cubic OsAl [Pm3̄m], Be diffusion via vacancies, replacing aluminum, with an aluminum-site vacancy as its partner by RPBE on r²SCAN geometries (remark: the same calculation in r2SCAN missed its lab check; an upper bound) -> activation energy for diffusion with a frozen-in vacancy concentration 3.32 eV
cubic HfC [Fm3̄m], substitutional Au on the Hf site by optB86b-vdW on r²SCAN geometries (remark: not checked against measurements) -> solution energy of Au relative to bulk Au and bulk Hf 7.13 eV